tetragonal PbTiO₃ (P4mm), Ru at an interstitial site by r2SCAN meta-GGA (remark: the spin is unsure; a lower state may be missing) → no. of unpaired electrons for defect charge +4 4, no. of unpaired electrons for defect charge +1 1, no. of unpaired electrons for defect charge 0 0.0, Ru local moment for q = +4 (PAW sphere) 2.48 μB, Ru local moment for q = +1 (PAW sphere) 0.62 μB
triclinic ordered Hf₀.₅Zr₀.₅O₂ (P1̄), Ta substitutional on Zr, atomically ordered alloy by r2SCAN meta-GGA (remark: the spin is unsure) → no. of unpaired electrons for defect charge +1 0.0, no. of unpaired electrons for defect charge 0 1, no. of unpaired electrons for defect charge -1 2, Ta local moment for q = 0 (PAW sphere) 0.63 μB, Ta local moment for q = -1 (PAW sphere) 1.11 μB
anatase (TiO₂), Ni substitutional on Ti by r2SCAN meta-GGA → no. of unpaired electrons for defect charge +3 1, no. of unpaired electrons for defect charge +2 0.0, no. of unpaired electrons for defect charge 0 0.0, no. of unpaired electrons for defect charge -1 1, no. of unpaired electrons for defect charge -2 2, Ni local moment for q = +3 (PAW sphere) 0.29 μB
ZnTe, Ga substitutional on Zn by r2SCAN+rVV10 → no. of unpaired electrons for defect charge +1 0.0, no. of unpaired electrons for defect charge 0 1, no. of unpaired electrons for defect charge -1 0.0
inverse spinel Zn₂SnO₄ (P4₁22), Sb substitutional on Zn, 4c site, 4-fold coordinated by oxygen, average site–O distance 1.99 Å by r2SCAN meta-GGA → no. of unpaired electrons for defect charge +3 0.0, no. of unpaired electrons for defect charge +2 1, no. of unpaired electrons for defect charge +1 0.0, Sb local moment for q = +2 (PAW sphere) 0.18 μB
ferroelectric orthorhombic HfO₂, Ar at an interstitial site by r2SCAN meta-GGA (remark: the spin is unsure; a lower state may be missing; the guest may have taken a host atom's site) → no. of unpaired electrons for defect charge +3 1, no. of unpaired electrons for defect charge +2 0.0, Ar local moment for q = +3 (PAW sphere) 0.00 μB
AlN, Co at an interstitial site by r2SCAN meta-GGA (remark: a lower state may be missing) → no. of unpaired electrons for defect charge +3 0.0, no. of unpaired electrons for defect charge +1 2, no. of unpaired electrons for defect charge 0 1, no. of unpaired electrons for defect charge -1 0.0, Co local moment for q = +1 (PAW sphere) 1.74 μB, Co local moment for q = 0 (PAW sphere) 0.91 μB
bixbyite Sc₂O₃, Cl substitutional on O by r2SCAN meta-GGA → no. of unpaired electrons for defect charge +1 0.0, no. of unpaired electrons for defect charge 0 1, no. of unpaired electrons for defect charge -1 0.0, Cl local moment for q = 0 (PAW sphere) 0.00 μB
wurtzite CdS (P6₃mc), Ni at an interstitial site by r2SCAN+rVV10 (remark: a lower state may be missing) → no. of unpaired electrons for defect charge +2 2, no. of unpaired electrons for defect charge +1 1, no. of unpaired electrons for defect charge 0 0.0, Ni local moment for q = +2 (PAW sphere) 1.36 μB, Ni local moment for q = +1 (PAW sphere) 0.83 μB
trigonal YOF, Ta substitutional on Y by r2SCAN meta-GGA (remark: the spin is unsure) → no. of unpaired electrons for defect charge +2 0.0, no. of unpaired electrons for defect charge +1 1, no. of unpaired electrons for defect charge 0 2, no. of unpaired electrons for defect charge -3 1, Ta local moment for q = +1 (PAW sphere) 0.69 μB, Ta local moment for q = 0 (PAW sphere) 1.40 μB
alpha-quartz GeO₂ (P3₁21), Si at an interstitial site by r2SCAN meta-GGA (remark: the spin is unsure; a lower state may be missing; the guest may have taken a host atom's site) → no. of unpaired electrons for defect charge +4 0.0, no. of unpaired electrons for defect charge +3 1, no. of unpaired electrons for defect charge +2 0.0
rutile SnO2 (P42/mnm), interstitial Cl by r2SCAN meta-GGA (remark: a lower state may be missing) → no. of unpaired electrons for defect charge +3 0.0, no. of unpaired electrons for defect charge +1 0.0, no. of unpaired electrons for defect charge 0 1, no. of unpaired electrons for defect charge -1 0.0
GaP, Si at an interstitial site by r2SCAN meta-GGA (remark: the spin is unsure; a lower state may be missing) → no. of unpaired electrons for defect charge +2 0.0
zincblende AlP, Zn substitutional on Al by r2SCAN meta-GGA → no. of unpaired electrons for defect charge 0 1, no. of unpaired electrons for defect charge -1 0.0
cubic ordered InAs₀.₂₅P₀.₇₅ (P4̄3m), N at an interstitial site, atomically ordered alloy by r2SCAN+rVV10 (remark: the spin is unsure; a lower state may be missing) → no. of unpaired electrons for defect charge 0 1, N local moment for q = 0 (PAW sphere) 0.10 μB
monoclinic ZrO2 (P21/c), W on Zr's site by r2SCAN meta-GGA (remark: the spin is unsure) → no. of unpaired electrons for defect charge +2 0.0, no. of unpaired electrons for defect charge +1 1, no. of unpaired electrons for defect charge 0 2, no. of unpaired electrons for defect charge -1 1, no. of unpaired electrons for defect charge -2 0.0, W local moment for q = +1 (PAW sphere) 0.83 μB